Computed values

Within r2SCAN, ScSi4Sr (I-4m2, #119) is found to have a lattice constant a of 4.272 Å, a lattice constant c of 13.24 Å, a density of 3.367 g/cm³, a mean distance to the nearest neighbour of 2.535 Å and a shortest distance between two atoms of 2.216 Å.
Within PBE+D3(BJ), a (010)-oriented surface of AuGaO3 (Cc, #9) (film 12.5 angstroms in thickness) is found to have an ionization energy of 6.3 eV.
Co6IrPd (Pmm2, #25) was studied in r2SCAN, where its density of states within about 0.4 eV of the Fermi level equals 0.799 states/eV per atom, its spin polarisation near the Fermi level equals -55.02 % and its largest spin moment on one atom equals 2.025 μB.
Bi2GeTe4 (R-3m, #166) was studied in HSEsol, where its calculated band gap equals 0.9 eV. In the lab, Bi2GeTe4 (R-3m) shows a band gap of 0.18 eV.
Neutral antisite Al on the Cu sublattice (Al_Cu) in chalcopyrite copper aluminium disulphide (I-42d, #122) (supercell size: 32 atoms, reference: pure elements) was studied in r2SCAN (remark: doubtful: it includes the strain energy of another functional's geometry), where its defect formation energy equals 3.2 eV.
A Ga atom occupying a Si lattice site (Ga_Si) in AlKO4Si (P31c, #159) (1 of 6 replaced) was studied in MACE-MPA-0 (machine-learned potential), where its substitution energy equals 4.8 eV.
Within r2SCAN, an Al atom occupying a Ga lattice site (Al_Ga) in cubic gallium monophosphide (1 of 16 replaced) (remark: doubtful: the k-points may have missed a band edge, or a crossing of bands) is found to have a calculated widest gap near the Fermi level of 1.913 eV and a calculated gap between filled and empty levels of 1.913 eV. When undoped GaP (cubic, F-43m) is measured, the band gap is 2.26 eV (300 K).
A neutral C-site vacancy (V_C) (site 1 of 2) in CGeSi2 (P3m1, #156) (supercell size: 32 atoms, reference: pure elements) was studied in PET-OMat-S (machine-learned potential), where its defect formation energy equals -1.1 eV.
Within r2SCAN, ordered BiSbSe0.5S0.5Te2 (Cm, #8) is found to have a mean distance from Se to its 3 nearest neighbours of 3.002 Å and a mean distance from S to its 3 nearest neighbours of 2.743 Å.
A neutral Pt-site vacancy (V_Pt) in PdPtSe2Te2 (Pm, #6) (24 atoms per supercell) was studied in PBE, where its density of states within about 0.4 eV of the Fermi level equals 0.453 states/eV per atom.
Sr2HfPbO6 (P4/mmm) was studied in MACE-MPA-0 (machine-learned potential), where its elastic constant C44 equals 64.83 GPa and its highest zone-centre vibration of the computed cell equals 736.2 cm⁻¹.
Within LDA, a two-dimensional crystal of NbS6W2 (Cm, #8) (1-layer-thick film) is found to have a density of states within about 0.2 eV of the Fermi level of 0.388 states/eV per atom.
Within SevenNet-l3i5+D3(BJ) (machine-learned potential), a (110)-oriented surface of chalcopyrite magnesium silicon arsenide (film 6.3 angstroms in thickness) is found to have a surface energy of 0.9 J/m2.
Within PET-OMat-S (machine-learned potential), a (110)-oriented surface of Al4Ni3Pt (P4/mmm, #123) (film 6.1 angstroms in thickness) is found to have a surface energy of 1.4 J/m2.
WSeTe (P63mc) was studied in HSE06@PBE, where its calculated smallest direct gap equals 1.726 eV.
Within PBE, a (010)-oriented surface of titanium monosilicide (TiSi) (Cmmm, #65) (film 8.2 angstroms in thickness) (remark: doubtful: it includes the strain energy of another functional's geometry) is found to have a surface energy of 1.2 J/m2.